DFT results

formula	space group	system	theory	remark	result
SrMoF6	I4/m	(110) surface plane, film 4.3 angstroms in thickness	DFT-PBEsol	doubtful: the average over energy may be far from the value at the Fermi level itself, and can even change the other way	DOS near EF (about ±0.2 eV) 0.703 states/eV per atom
Cs2Ag2TiTe4	P2	-	DFT (r2SCAN)	-	average electron effective mass 0.75 mₑ
Cd4ZnS3Se2	Cm	neutral vacant Cd site (VCd) (site 2 of 4), cell size N_atoms = 30	hybrid DFT (HSE06)	-	calculated widest gap in the density of states around EF 2.005 eV; calculated HOMO-LUMO gap 2.005 eV
inverse Heusler Fe2CoSi	-	(110) surface plane, film 5.9 angstroms in thickness	BEEF-vdW	-	net magnetic moment μ 1.4 μB/atom
RhNi4	I4/m	(110) surface plane, film 4.0 angstroms in thickness	DFT (LDA)	-	E_vac − EF 4.3 eV
Ti3Hf2C2N3	Imm2	neutral Hf antisite on the Ti site (HfTi) (site 1 of 3), cell size N_atoms = 50	DFT (r2SCAN)	-	average outward relaxation of the first-neighbor shell around the defect 0.033 Å; maximum host-atom displacement 0.047 Å
Ti4NiCo	P4/mmm	-	PBEsol+DMFT	-	max. long-lived d moment (PM state) 0.324 μB; instantaneous d-shell moment (maximum over sites) 1.661 μB; QP mass enhancement 1.334
Nb2Te3	P21/m	(010) surface, 8.9 Å film	DFT-PBEsol	-	E_vac − EF 4.6 eV
Zr2V3Pt	P6_3/mmc	neutral Pt antisite on the Zr site (Pt_{Zr}), 36-atom cell, chemical potentials of the pure elements	BEEF-vdW	doubtful: it includes the strain energy of another functional's geometry	defect formation enthalpy ΔHf -0.1 eV
SnGeIn4Te8	C2/m	-	rVV10	-	min. optical phonon freq. at Γ (imag. as negative) -45.17 1/cm
cobalt distannide	I4/mcm	Ta dopant on a Sn site (TaSn), 1/16 substitution	HSE12s	-	DOS near EF (about ±0.4 eV) 0.321 states/eV per atom
scheelite-type yttrium vanadate	-	Hf dopant on a vanadium site (Hf_{V}), 1/4 substitution	r²SCAN+rVV10	-	total spin moment ms of the cell 1 μB; largest on-site spin moment 0.204 μB
hexagonal lanthanum oxysulphide	P-3m1	(11-20) surface plane, film 8.0 angstroms in thickness	DFT (r2SCAN)	-	calculated minimum direct energy gap 3.056 eV
Ag4InBi	F-43m	-	DFT (r2SCAN)	-	calculated HOMO-LUMO gap 0.000 eV
U2AsN2	P-3m1	Si dopant on an As site (SiAs), doped with 25% silicon	mBEEF	-	DOS near EF (about ±0.4 eV) 1.394 states/eV per atom; spin polarisation of the electronic states near the Fermi level 90.31 %; total spin moment ms of the cell 11 μB; largest on-site spin moment 1.552 μB
Cr2AuSe4	Fd-3m	-	MACE-MPA-0 (machine-learned potential)	-	GH 6.32 GPa; Young's modulus E in the Hill approximation 18.31 GPa; C11 61.40 GPa; C12 59.74 GPa; C44 17.26 GPa; ν (Hill average) 0.449